formula; symmetry; method; result
PtBrCl; P21; r2SCAN+rVV10; "crystal density 7.21 g/cm^3; cohesive energy 3.39 eV per atom"
Ba2LaAl2NbO9; P-3m1; HSE06; calculated smallest direct gap 4.44 eV